## Ag–0.12% Sb with a grain size of 80 nm and Σ5(100) twist grain boundaries
VASP (PBEsol) with Borisov's relation results
E$_a$ of silver at the coverage reached on annealing: 0.581 eV
residual solute concentration in the matrix: 0.119 at%
ΔE (segregation): -0.138 eV

## Li$_2$Al$_3$SbO$_8$(02-21) [No. 166]
DFT (r2SCAN) results
remark: may be polar
γ$_{surf}$: 1.78 J m⁻²

## Cs$_2$Ru$_3$Rh$_3$As$_5$(001) [No. 44], another cut
r2SCAN+rVV10 results
γ$_{surf}$: 0.67 J m⁻²

## CuAu-ordered CuInTe2 [P-4m2]
hybrid DFT (HSE06) results
theoretical band-gap energy: 0.87 eV
measured: CuInTe2 (chalcopyrite, I-42d): band gap 0.95 eV (298 K)